Simulation summary

r2SCAN gives the Sr-Cu-In compound SrCu2In (No. 166) a bulk modulus of 52 GPa.
r2SCAN predicts that the barium silver fluoride Ba4AgF10 (No. 166) has an other spins edge below the valence band top of 0.33 eV and an other spins edge above the conduction band bottom of 4.67 eV.
HSE06 gives Ba2NpS4 (Pbam) a calculated least direct gap of 2.47 eV.
r2SCAN gives Sr2PtGa3 (Pmm2) a reflectance (450 nm) of 43 %, a reflectance (550 nm) of 52 %, a reflectance (633 nm) of 59 % and a reflectance (650 nm) of 59 %.